With HSE06 hybrid DFT, we obtain for WGa₂ intermetallic (space group R-3m) a K0 of 151 GPa.
Calculations on NaLiAgAs (sodium lithium silver arsenide) (space group F-43m) with PET-MAD-S 1.6 (machine-learned potential) yield a K0 of 46 GPa.
Calculations on YRhZn intermetallic (space group Cmcm) with PET-OMAD-S (machine-learned potential) yield a K0 of 107 GPa.
Calculations on InOSe₂Y (space group P4/nmm) with SevenNet-l3i5 (machine-learned potential) yield a K0 of 67 GPa.